{"formula": "ZrAuSn intermetallic", "sg": "P6₃/mmc, no. 194", "xc": "revTPSS", "remark": "doubtful: it includes the strain energy of another functional's geometry", "relative total energy (Pnma phase taken as zero) [meV per atom]": 12.82}